Calculated properties

Calculations on hole transport in La2ReO5 in I4/m with HSE06 + spin-orbit coupling yield a S (300 K, doping 1e+18 cm⁻³) of 750 μV/K, a S (300 K, doping 1e+19 cm⁻³) of 551 μV/K, a S (300 K, doping 1e+20 cm⁻³) of 352 μV/K and a S (300 K, doping 1e+21 cm⁻³) of 145 μV/K.